{"formula": "Cu", "sg": "Fm-3m", "case": "pair of substitutional Al and Co atoms on the Cu sublattice, 108-site supercell, pair separation 2.55 Å, lattice-site separation 2.53 Å, 4 common host neighbors", "xc": "PBEsol on rescaled r2SCAN geometries", "remark": "the same calculation in r2SCAN missed its lab check on indium's pairs in Cu and Ag", "binding energy (positive for attraction) [eV]": 0.142}
{"formula": "SnCl4 adsorbed at the bare (100) face of cubic TaN, distorted", "case": "molecular adsorption, coverage 0.65 nm⁻²", "xc": "r2SCAN+rVV10", "remark": "this method missed its lab check; partly dissociated, with a bond stretched by over 18%; the thin slab distorts; the surface is metastable, as it has a lower form; at best metastable, as a reacted form is lower in r2SCAN+rVV10", "adsorbate binding energy Eb (more negative = stronger binding) [eV]": -6.80}
{"formula": "Al(CH3)3F on the Al-terminated (110) surface of Al3Ta precovered with 8.6 C/nm²", "case": "A = 1.4 nm²", "xc": "rev-vdW-DF2", "remark": "the surface itself rearranges; the layer rearranges into a lower form than its reference; the layer has a lower arrangement that the search missed; may include a further rebuilding of the surface", "shortest C-Al distance (adsorbate C, surface Al) [Å]": 2.04, "shortest F-Al distance (adsorbate F, surface Al) [Å]": 1.84, "length of the longest Al-C bond within the adsorbed species [Å]": 2.41, "internal Al-F bond length of the adsorbate [Å]": 1.82}
{"formula": "α-cristobalite SiO2 (101) with silanol number αOH = 4.9 nm⁻² (single silanols)", "case": "surface O atom (bonded to Si, and to P of the adsorbate; 0.1 Å above the adsorbate-free surface's top heavy atom) beside the adsorbed product of the step O-H* + PO(OMe)3 → O-PO(OMe)2* + MeOH, surface coverage 0.61 nm⁻²", "xc": "r2SCAN ΔSCF on r2SCAN+rVV10 geometries", "remark": "its lab check passed, but had no case like this; the product may have lower forms", "EB(O 1s) (adsorbate-free surface E_vac = 0, calibrated to one experimental line) [eV]": 538.95, "oxygen 1s core-electron binding energy shift (ΔCEBE) from the same level in the substrate [eV]": 0.97, "O 1s initial-state shift vs. the substrate line [eV]": 0.91, "O 1s XPS shift due to final-state effects, measured from the substrate's own peak [eV]": 0.06}
{"formula": "N impurity replacing O at the 180° DW on (010) in the polar o-phase (Pca2_1) of HfO2", "case": "with the tetragonal pattern kept and the polar layers in register, at +1% biaxial strain across the polar axis, charge -1, defect at (0.25, 0.75, 0.25) of the non-polar parent's cell, 3-fold O site, one defect per 53 Å² of wall", "xc": "r2SCAN+rVV10", "remark": "not checked against measurements; uncorrected for its images' field, which can attract the wall", "defect–domain-wall binding energy (positive = attractive) [eV]": 0.084, "defect energy offset between the two domains, magnitude [eV]": 0.001}
{"formula": "(0001)-oriented α-Al2O3 with a hydroxylated surface (15.3 bridging OH sites/nm²)", "case": "band of the bend of OH bonded to two Al (mixed with the bend of OH bonded to two Al and Mo; the 2nd highest in wavenumber of 3 such; 5 modes per cell) at the reacting site after the step O-H* + O-MoF5* → (O)2MoF4* + HF (earlier: MoF6 binds at O-H and loses F as HF), simulation cell of 1.4 nm²", "xc": "r2SCAN+rVV10", "remark": "such values missed their lab check in r2SCAN+rVV10; the product may have lower forms", "position of the band's lowest-lying mode in the harmonic approximation [cm⁻¹]": 864, "ν̃_harm of the band's highest-wavenumber component [cm⁻¹]": 962, "harmonic vibrational wavenumber for light polarised along the surface normal [cm⁻¹]": 919, "harmonic frequency ω as probed by a surface-parallel IR field [cm⁻¹]": 930}
{"formula": "gaseous Mg(OH)(OiPr)", "case": "name: hydroxo(isopropoxo)magnesium", "xc": "binary-encounter-Bethe (BEB) theory on G0W0 levels//ωB97X-D3(BJ)", "remark": "not checked against measurements", "Maxwell-averaged electron ionisation rate coefficient ⟨σv⟩ at Te = 2 eV [m³/s]": 3.7e-16, "Maxwell-averaged electron ionisation rate coefficient ⟨σv⟩ at Te = 3 eV [m³/s]": 3.1e-15, "Maxwell-averaged electron ionisation rate coefficient ⟨σv⟩ at Te = 5 eV [m³/s]": 2e-14, "Maxwell-averaged electron ionisation rate coefficient ⟨σv⟩ at Te = 10 eV [m³/s]": 1.1e-13}
{"formula": "bare Ru(0001) surface", "case": "surface Ru atom (bonded to 9 Ru, and to N and Zr of the adsorbate; 0.1 Å above the adsorbate-free surface's top heavy atom) beside intact adsorbed ZrCp(NMe2)3, surface coverage 0.99 nm⁻²", "xc": "r2SCAN ΔSCF on r2SCAN+rVV10 geometries", "remark": "its lab check passed, but had no case like this; partly dissociated, with a bond stretched by over 18%", "binding energy of the Ru 3d5/2 photoemission line (zero at the Fermi level, calibrated using one measured line) [eV]": 279.79, "ruthenium 3d5/2 core-electron binding energy shift (ΔCEBE) from the same level in the substrate [eV]": -0.20, "Ru 3d5/2 initial-state shift vs. the substrate line [eV]": -0.21, "Ru 3d5/2 XPS shift due to final-state effects, measured from the substrate's own peak [eV]": 0.01}
{"formula": "a-In-Zn-O (cation ratio In:Zn = 1:5)", "case": "Zn atom (with a share of the trapped electrons; neighbours O at 1.95, 1.95 and 2.03 Å; nearest metal Zn at 2.69 Å; 2.57 Å from the defect) at interstitial H (charge -1; as a hydroxyl; nearest metals Zn at 2.4 Å, Zn at 2.6 Å, Zn at 2.7 Å, Zn at 2.9 Å and Zn at 3.0 Å)", "xc": "r²SCAN", "remark": "such values missed their lab check; a learned potential made the glass; it may ionize in a larger cell; metals trap two of the electrons, and in HSE06 such forms are almost never as stable as charge +1", "C_Q(⁶⁷Zn) [MHz]": 23.1, "quadrupolar asymmetry parameter ηQ": 0.78}
{"formula": "MoS2 monolayer with S partially exchanged for Cl (8.6 × 10¹⁴ cm⁻²)", "case": "recoil ejection of MoCl from the surface, outward-normal kick to the whole MoCl group incl. shared ligands, 3 Mo-S, 2 Mo-Cl and 2 Cl-Mo bonds to the surface, Mo 1.97 Å below the highest atom, 1.40 nm² cell, 0 K, one trajectory, 12.84 eV recoil", "xc": "r2SCAN molecular dynamics", "angle between the MoCl2 velocity and the surface normal at the moment of escape [°]": 1, "tangential translational energy of the MoCl2 fragment as it breaks free of the surface [eV]": 0.00, "rotational and vibrational kinetic energy of MoCl2 on leaving the surface [eV]": 0.90, "slab kinetic energy at the moment of MoCl2 escape [eV]": 1.71, "maximum displacement magnitude among slab atoms when the MoCl2 has just cleared the surface [Å]": 0.93}
{"formula": "a-In-Ga-O (cation ratio In:Ga = 1:5)", "case": "O atom (bonded to 3 Ga; 2.70 Å from the defect) at an O vacancy holding one H (charge -1; as H on metal; the missing O was bonded to 3 Ga; nearest metals Ga at 1.9 Å, Ga at 2.1 Å, Ga at 2.2 Å, Ga at 3.2 Å and Ga at 3.3 Å)", "xc": "r²SCAN", "remark": "such values missed their lab check; a learned potential made the glass; metals trap two of the electrons, and in HSE06 such forms are almost never as stable as charge +1", "¹⁷O quadrupole coupling C_Q (eQV_zz/h) [MHz]": 5.18, "quadrupolar asymmetry parameter ηQ": 0.42}
{"formula": "Si(100)-(2×1), with one OH and one H on each dimer, and every OH on the same side of the row", "case": "I atom (bonded to Si of the surface; accepting an H bond from O) of reacted HI (split into I (on Si) and H (on Si)), coverage 0.85 per nm²", "xc": "r2SCAN+rVV10", "remark": "the surface is metastable, as it has a lower form; other products may be lower", "I–Si(surf) bond length [Å]": 2.53, "H···A hydrogen-bond length (accepted from O) [Å]": 2.71, "vertical position with respect to the top non-H surface atom prior to adsorption [Å]": 0.6}
{"formula": "amorphous In-Ga-Zn oxide (In:Ga:Zn = 1:2:1)", "case": "Ga atom (bonded to 4 O at 1.83 to 1.88 Å), defect-free, quenched sample 5", "xc": "r2SCAN with semicore states", "remark": "such values missed their lab check; a learned potential made the glass", "C_Q(⁷¹Ga) [MHz]": 18.7}
{"formula": "SnS2", "sg": "P-3m1", "case": "1T polytype, in tension along [0001], other stresses relaxed", "xc": "r2SCAN+rVV10", "remark": "on a k-mesh that may miss the band edges", "calculated band gap at 9.4% tensile strain [eV]": 1.86, "calculated band gap at 10% tensile strain [eV]": 1.86, "calculated band gap at 11.2% tensile strain [eV]": 1.86, "calculated band gap at 12.5% tensile strain [eV]": 1.86, "calculated band gap at 15% tensile strain [eV]": 1.87, "calculated band gap at 17.5% tensile strain [eV]": 1.88}
{"formula": "amorphous oxide with a metal composition of In:Ga:Zn = 1:4:1", "case": "Ga atom (bonded to 4 O; 3.62 Å from the defect) at an O vacancy (charge +2; the missing O was bonded to 2 Ga and 1 Zn; nearest metals Ga at 2.3 Å, Zn at 2.4 Å, Ga at 2.6 Å, Ga at 3.5 Å and Ga at 3.6 Å)", "xc": "LAK on r2SCAN geometries", "remark": "such values missed their lab check; a learned potential made the glass", "C_Q(⁷¹Ga) [MHz]": 7.0}
{"formula": "SrTiO3 in the cubic Pm-3m structure with 12.5% of the Ti atoms replaced by Ta (2.1×10²¹ cm⁻³)", "case": "periodic charge-neutral doping, pristine r2SCAN lattice constants, SOC not included", "xc": "TASK on r2SCAN geometries", "remark": "not checked against measurements; forms that distort the whole host were lower", "Fermi energy measured from the bottom of the conduction band in the dopant-free host with as many added electrons and a uniform neutralizing background [eV]": 0.210}